At the HSE12s level, CaPdSi [P21/c] shows a density of states within about 0.4 eV of the Fermi level of 0.318 states/eV per atom.